Simulation summary

Zr2TiCo3Cu6 (space group Cmcm) / r2SCAN+rVV10 (remark: doubtful: it includes the strain energy of another functional's geometry) / formation energy per atom -0.10 eV/atom
Ag7Cu (space group P4/mmm), +2% biaxial strain in the (110) plane, other dimensions held / vdW-DF-cx / calculated band gap Eg 0.00 eV